Relaxed structures from a DFT study of a recoiling Si atom in SiC (P63mc); 4H polytype, on one of the polytype's inequivalent sites, bonded to 4 C, 192-atom cell at 0 K, 3° from pointing at a bonded neighbour, on a line that passes 0.1 Å from the C atom 1.9 Å ahead

They can include metastable forms, forms that only their symmetry keeps from distorting, and reference structures, such as a clean host or a free molecule. Many lattices were held, and may come from another functional. Learned potentials proposed many of the starting structures, and made any amorphous part.

A supercell after a recoil (96 C and 96 Si atoms), relaxed in r2SCAN:
192
Lattice="-9.2314 0 10.075 9.2314 0 10.075 9.2314 10.6595 0" pbc="T T T"
Si 0.018 0.012 0.176
C 0.008 0.008 2.062
C 1.538 2.677 2.072
C 3.081 5.389 2.094
C 6.17 5.382 2.09
C 7.687 8.046 2.071
Si 3.082 1.774 2.646
Si 0.009 1.782 2.701
Si 1.555 4.46 2.702
Si 4.623 4.476 2.678
Si 6.156 7.15 2.714
Si 10.771 9.749 2.699
Si 7.681 9.832 2.69
C 3.088 1.779 4.548
C 0.01 1.782 4.591
C 1.547 4.449 4.593
C 4.621 4.447 4.569
C 7.697 4.447 4.595
C 3.082 7.122 4.604
C 6.157 7.116 4.605
C 9.238 7.104 4.591
C 4.625 9.775 4.583
C 7.71 9.765 4.576
C 10.77 9.772 4.585
Si 0.003 0.005 5.212
Si 3.081 0.006 5.192
Si -1.511 2.675 5.241
Si 1.556 2.666 5.198
Si 4.62 2.666 5.172
Si 0.011 5.335 5.224
Si 3.086 5.334 5.21
Si 6.156 5.328 5.215
Si 9.237 5.33 5.219
Si 4.62 7.997 5.226
Si 7.706 7.987 5.214
Si 10.774 8.001 5.21
Si 6.184 10.632 5.196
C 4.615 2.663 7.041
C 3.003 10.541 7.036
C -0.011 0.013 7.099
C 3.075 0.017 7.08
C 6.158 0.024 7.088
C -1.449 2.678 7.124
C 1.573 2.664 7.085
C 7.659 2.667 7.102
C 0.006 5.333 7.111
C 3.088 5.317 7.097
C 6.149 5.309 7.108
C 9.235 5.328 7.107
C 1.513 7.948 7.104
C 7.721 7.948 7.102
C 4.621 7.971 7.117
C 10.756 8.046 7.095
C 6.232 10.55 7.067
Si -4.625 0.365 7.737
Si -1.543 0.899 7.744
Si 1.536 0.893 7.717
Si 4.611 0.916 7.701
Si 7.7 0.895 7.73
Si 3.108 3.531 7.706
Si 6.109 3.524 7.74
Si 9.181 3.548 7.735
Si 0.063 3.554 7.737
Si 1.547 6.181 7.743
Si 4.62 6.19 7.742
Si 7.693 6.18 7.74
Si -1.497 6.3 7.749
Si 10.734 6.299 7.741
Si 3.034 8.789 7.738
Si 6.202 8.792 7.749
Si 9.222 8.9 7.732
Si 12.309 8.913 7.722
Si -2.822 3.746 7.821
C -4.816 1.712 8.965
C -4.612 0.363 9.548
C -7.658 0.892 9.642
C -1.572 0.902 9.632
C 1.516 0.889 9.613
C 7.704 0.892 9.626
C 4.589 1.096 9.612
C 3.243 3.414 9.619
C 9.176 3.548 9.631
C 0.039 3.552 9.627
C 1.571 6.125 9.642
C 7.669 6.134 9.637
C 4.618 6.172 9.633
C -1.496 6.304 9.643
C 10.723 6.312 9.634
C 3.03 8.753 9.631
C 6.196 8.767 9.638
C 0.029 8.89 9.636
C 9.201 8.896 9.628
C 12.315 8.942 9.617
C 15.373 8.966 9.635
C 5.935 3.411 9.688
C -2.964 3.731 9.696
C 13.851 6.283 9.651
C 4.535 2.611 9.984
Si -0.023 0.013 10.243
Si 3.087 0.068 10.222
Si 1.587 2.655 10.228
Si -4.64 2.994 10.169
Si 6.119 0.108 10.251
Si -1.523 2.691 10.272
Si 7.619 2.65 10.258
Si 10.751 2.691 10.274
Si 3.136 5.223 10.265
Si 6.104 5.24 10.268
Si 0.01 5.323 10.259
Si 9.229 5.326 10.256
Si -3.028 5.457 10.291
Si 12.256 5.483 10.296
Si 1.528 7.907 10.264
Si 4.616 7.936 10.253
Si 7.704 7.918 10.263
Si -1.531 8.069 10.259
Si 10.755 8.065 10.252
Si 13.849 8.06 10.253
Si 3.024 10.51 10.267
Si 6.215 10.531 10.269
C -0.008 0.008 12.13
C 3.078 0.016 12.108
C 6.111 0.127 12.145
C -4.616 2.682 12.052
C -1.532 2.675 12.146
C 1.53 2.673 12.114
C 7.711 2.692 12.139
C 0.01 5.334 12.147
C 9.256 5.343 12.145
C 1.553 7.949 12.149
C 4.623 7.966 12.14
C 7.703 7.976 12.147
C 10.774 8.024 12.139
C 13.855 8.041 12.144
C 3.073 10.629 12.141
C 6.161 10.634 12.143
C 3.156 5.217 12.164
C 6.176 5.302 12.156
Si -3.08 1.777 12.722
Si 3.033 1.77 12.703
Si -0.006 1.775 12.772
Si 6.14 1.943 12.836
Si 1.558 4.435 12.775
Si -1.533 4.456 12.778
Si 7.727 4.456 12.78
Si 3.111 7.048 12.776
Si -0.003 7.114 12.776
Si 6.161 7.089 12.779
Si 9.245 7.114 12.776
Si 12.316 7.155 12.79
Si 4.617 9.749 12.769
Si 7.698 9.761 12.776
Si 10.758 9.791 12.756
Si 13.852 9.817 12.762
Si 4.742 4.299 12.859
C -3.078 1.782 14.624
C 3.066 1.764 14.6
C 10.757 9.766 14.641
C 0.004 1.786 14.666
C 6.209 1.755 14.696
C 1.549 4.446 14.671
C 7.704 4.447 14.679
C 3.088 7.104 14.666
C 6.161 7.11 14.67
C 9.234 7.108 14.668
C 4.62 9.77 14.66
C 7.701 9.779 14.666
C 4.63 4.434 14.756
Si 4.626 2.596 15.201
Si 12.295 10.631 15.243
Si -3.075 0.01 15.273
Si 0.007 0.009 15.295
Si -1.549 2.668 15.283
Si 1.54 2.676 15.29
Si 3.076 5.342 15.315
Si 6.178 5.345 15.322
Si 4.623 7.999 15.293
Si 7.7 8.008 15.294
Si 10.765 7.99 15.291
C 0.023 0.021 17.185
C 1.481 2.68 17.185
C 3.031 5.456 17.188
C 6.209 5.451 17.195
C 4.621 8.027 17.179
C 7.71 8.051 17.182
Si 4.619 2.625 17.44
Si 1.575 0.905 17.827
Si 4.619 6.265 17.83
Si 6.156 8.924 17.808
Si 9.248 8.905 17.815
Si 2.841 3.762 17.911
C 2.936 3.776 19.783

A supercell after a recoil (96 C and 96 Si atoms), relaxed in r2SCAN:
192
Lattice="-9.2314 0 10.075 9.2314 0 10.075 9.2314 10.6595 0" pbc="T T T"
Si 0.012 0.012 0.173
C -0.005 0.001 2.058
C 1.493 2.664 2.07
C 3.065 5.367 2.09
C 6.168 5.359 2.084
C 7.697 7.999 2.062
Si 3.064 1.772 2.642
Si -0.058 1.77 2.696
Si 1.529 4.445 2.695
Si 4.616 4.463 2.672
Si 6.159 7.122 2.707
Si 7.701 9.77 2.688
Si 10.761 9.764 2.698
C 3.082 1.778 4.543
C -0.004 1.776 4.586
C 1.538 4.441 4.586
C 4.619 4.443 4.562
C 7.701 4.442 4.585
C 3.078 7.112 4.599
C 6.16 7.11 4.596
C 9.242 7.097 4.587
C 4.621 9.757 4.585
C 7.711 9.752 4.574
C 10.771 9.774 4.588
Si 0.001 0.001 5.212
Si 3.085 0.009 5.197
Si -1.527 2.663 5.231
Si 1.548 2.66 5.192
Si 4.62 2.662 5.163
Si -0.002 5.322 5.213
Si 3.08 5.327 5.2
Si 6.158 5.326 5.199
Si 9.24 5.323 5.213
Si 4.62 7.985 5.221
Si 7.708 7.979 5.21
Si 10.774 8.002 5.209
Si 6.179 10.616 5.197
C 4.623 2.669 7.032
C -0.002 0.015 7.1
C 3.09 0.025 7.093
C 6.156 0.025 7.094
C -1.445 2.675 7.119
C 1.581 2.663 7.083
C 7.669 2.663 7.083
C 0.001 5.323 7.1
C 3.085 5.321 7.086
C 6.156 5.321 7.085
C 9.238 5.326 7.102
C 1.509 7.947 7.095
C 4.622 7.971 7.111
C 7.726 7.953 7.095
C 10.763 8.049 7.096
C 3.003 10.528 7.051
C 6.235 10.55 7.066
Si -4.624 0.365 7.737
Si -1.537 0.898 7.743
Si 1.547 0.896 7.724
Si 4.623 0.935 7.723
Si 7.702 0.895 7.725
Si 0.072 3.547 7.737
Si 3.117 3.541 7.695
Si 6.13 3.541 7.695
Si 9.178 3.548 7.738
Si 1.538 6.184 7.726
Si 4.621 6.195 7.726
Si 7.699 6.187 7.726
Si -1.503 6.29 7.734
Si 10.738 6.297 7.733
Si 3.032 8.784 7.738
Si 6.205 8.793 7.744
Si 9.228 8.903 7.73
Si 12.316 8.918 7.726
Si -2.814 3.742 7.821
C -4.83 1.712 8.964
C -4.606 0.368 9.551
C -7.662 0.89 9.643
C -1.558 0.901 9.63
C 1.539 0.896 9.62
C 7.702 0.894 9.621
C 0.073 3.545 9.635
C 3.28 3.458 9.611
C 5.96 3.457 9.612
C 9.163 3.547 9.635
C 1.556 6.147 9.619
C 4.62 6.193 9.616
C 7.679 6.155 9.62
C -1.499 6.292 9.63
C 10.725 6.31 9.629
C 13.849 6.269 9.642
C 3.027 8.759 9.628
C 6.201 8.777 9.632
C 0.02 8.892 9.627
C 9.211 8.903 9.626
C 12.328 8.954 9.623
C 15.372 8.952 9.623
C 4.621 1.147 9.678
C -2.95 3.719 9.696
C 4.62 2.736 9.937
Si -0.005 0.019 10.245
Si 3.105 0.089 10.25
Si 6.136 0.088 10.25
Si -4.637 2.991 10.168
Si 3.119 5.27 10.231
Si 6.119 5.271 10.232
Si 4.617 7.952 10.244
Si 13.851 8.045 10.25
Si -1.498 2.687 10.273
Si 1.643 2.657 10.253
Si 7.597 2.656 10.253
Si 10.738 2.688 10.272
Si 0.015 5.319 10.251
Si 9.221 5.324 10.25
Si -3.027 5.445 10.285
Si 12.252 5.474 10.292
Si 1.52 7.92 10.255
Si 7.711 7.93 10.255
Si -1.531 8.054 10.25
Si 10.762 8.066 10.25
Si 3.025 10.514 10.265
Si 6.224 10.538 10.266
C -4.617 2.673 12.049
C 0.01 0.006 12.13
C 7.568 2.65 12.143
C -1.488 2.664 12.145
C 1.67 2.651 12.143
C 0.017 5.315 12.138
C 3.086 5.317 12.123
C 6.151 5.316 12.123
C 9.219 5.317 12.138
C 1.533 7.976 12.141
C 4.619 7.984 12.132
C 7.703 7.979 12.141
C 10.769 8.004 12.137
C 13.85 7.992 12.14
C 3.07 10.633 12.138
C 6.171 10.637 12.14
C 12.327 10.645 12.132
C 15.375 10.645 12.132
Si -3.061 1.775 12.717
Si 3.24 1.723 12.823
Si 6 1.722 12.825
Si 0.066 1.772 12.773
Si -1.525 4.444 12.77
Si 1.565 4.424 12.769
Si 7.673 4.423 12.768
Si 4.618 4.476 12.755
Si 0.003 7.095 12.771
Si 3.084 7.102 12.763
Si 6.153 7.102 12.763
Si 9.233 7.097 12.77
Si 12.307 7.128 12.786
Si 4.62 9.763 12.764
Si 7.709 9.767 12.776
Si 10.767 9.773 12.762
Si 13.852 9.752 12.763
C -3.074 1.78 14.618
C 10.755 9.751 14.645
C 3.049 1.733 14.685
C 6.188 1.736 14.688
C 0.014 1.777 14.662
C 1.549 4.434 14.666
C 4.617 4.414 14.677
C 7.688 4.434 14.666
C 3.083 7.107 14.655
C 6.155 7.105 14.655
C 9.227 7.096 14.661
C 4.621 9.772 14.657
C 7.701 9.775 14.665
Si 4.617 2.584 15.205
Si -3.075 0.01 15.273
Si 0.01 0.002 15.293
Si -1.538 2.661 15.267
Si 1.538 2.664 15.309
Si 3.07 5.337 15.294
Si 6.166 5.333 15.293
Si 4.62 7.998 15.285
Si 7.696 8.001 15.285
Si 10.759 7.979 15.286
Si 12.289 10.609 15.266
C 0.022 0.019 17.182
C 1.475 2.679 17.199
C 3.035 5.449 17.172
C 6.199 5.44 17.174
C 4.62 8.024 17.172
C 7.708 8.044 17.172
Si 4.626 2.63 17.443
Si 1.574 0.902 17.83
Si 4.617 6.258 17.819
Si 6.155 8.916 17.801
Si 9.244 8.902 17.807
Si 2.841 3.757 17.911
C 2.931 3.768 19.784
